At the r²SCAN level, RuCrVSi [F-43m] shows a CIELAB lightness L* of 80, an a* value of -2, a yellowness (b*) of -3 and a chroma in the CIE L*a*b* colour space of 4.
At the r²SCAN level, WGd2O6 [P2/c] shows a 2p-projected electron count per O site in the occupied bands of 4.8 and an occupied O 2p band center relative to the valence band maximum of -2.19 eV.
According to r²SCAN, AlPd2Mg [P4/mmm] has a bulk modulus K of 137 GPa.
According to r2SCAN+rVV10, Hg4CdSe5 [I-4m2] has a CIELAB lightness L* of 64, an a* value of -5, a yellowness (b*) of 1 and a chroma in the CIE L*a*b* colour space of 5.
At the r²SCAN level, Ga5Ag13 [Pm] shows a DOS at E_F of 0.23 per eV per atom.
At the r²SCAN level, Cu4NiZr [F-43m] shows a zirconium 4d density of states at the Fermi energy per eV per zirconium atom of 0.37, a nickel 3d density of states at the Fermi energy per eV per nickel atom of 0.26 and a copper 3d density of states at the Fermi energy per eV per copper atom of 0.10.
According to r²SCAN, Ga2Pt2Mn [Pmmn] has a density of states at the Fermi level with spin-orbit coupling of 0.35 per eV per atom.
At the r²SCAN level, InRhBa4 [C2/c] (remark: elastically unstable) shows a second-order elastic constant C44 of 8.6 GPa, a second-order elastic constant C55 of 7.4 GPa, a second-order elastic constant C66 of -0.3 GPa, a second-order elastic constant C15 of 3.9 GPa, a second-order elastic constant C25 of 2.2 GPa and a second-order elastic constant C35 of -3.3 GPa.